## rhombohedral O5Pa2 (No. 166)
DFT (r2SCAN) results
ΔEf: -3.85 eV atom⁻¹

## CsRb2P7 (P41)
hybrid DFT (HSE06) results
ΔEf: -0.46 eV atom⁻¹

## rhombohedral N4SnSr2Zn2 (No. 166)
DFT (r2SCAN) results
ΔEf: -0.41 eV atom⁻¹

## tetragonal Li3Ni2Sb2 (No. 122)
DFT (r2SCAN) results
ΔEf: -0.45 eV atom⁻¹

## Cu3Cl4 (I-42m)
r²SCAN+rVV10 results
ΔEf: -0.73 eV atom⁻¹

## monoclinic CrFO2V (No. 9)
r²SCAN+rVV10 results
ΔEf: -2.46 eV atom⁻¹

## monoclinic O3RbTa
DFT-PBE results
ΔEf: -2.62 eV atom⁻¹

## tetragonal Dy2S3Sc (No. 139)
DFT-PBEsol results
ΔEf: -2.06 eV atom⁻¹

## monoclinic AgO3V (No. 5)
DFT-PBE results
ΔEf: -1.66 eV atom⁻¹

## BiF5 (I4/m)
r²SCAN+D4 results
ΔEf: -1.96 eV atom⁻¹

## triclinic HN3O4S5 (No. 1)
DFT (r2SCAN) results
ΔEf: -0.30 eV atom⁻¹

## hexagonal EuF3Li (No. 176)
hybrid DFT (HSE06) results
ΔEf: -3.53 eV atom⁻¹

## tetragonal Ag2CrCs2S4 (No. 132)
r²SCAN+rVV10 results
ΔEf: -0.88 eV atom⁻¹

## cubic Cs2F6GaTl (No. 225)
r²SCAN+rVV10 results
ΔEf: -2.89 eV atom⁻¹

## Mn5FeIr3Pt (I41md)
DFT (r2SCAN) results
ΔEf: -0.40 eV atom⁻¹

## triclinic Fe3La5O12 (No. 1)
DFT-PBE results
ΔEf: -2.56 eV atom⁻¹

## monoclinic Ba2SbTe (No. 14), non-spin-polarized
DFT (r2SCAN) results
ΔEf: -1.59 eV atom⁻¹

## tetragonal As2CuTb (No. 129)
DFT-PBE results
ΔEf: -0.83 eV atom⁻¹

## tetragonal Ba4Bi2O (No. 107)
r²SCAN+rVV10 results
ΔEf: -1.73 eV atom⁻¹

## orthorhombic CuInMg2Se4 (No. 31)
DFT (r2SCAN) results
ΔEf: -0.99 eV atom⁻¹

## orthorhombic CuKSe2 (No. 47)
DFT (r2SCAN) results
ΔEf: -0.67 eV atom⁻¹

## Cs2CuVCl6 (P-3m1)
r²SCAN+U+rVV10 results
ΔEf: -1.71 eV atom⁻¹

## tetragonal B4Ca2CoRu3 (No. 115)
DFT (r2SCAN) results
ΔEf: -0.38 eV atom⁻¹

## rhombohedral Cu14Pt3Y2 (No. 166)
DFT (r2SCAN) results
ΔEf: -0.25 eV atom⁻¹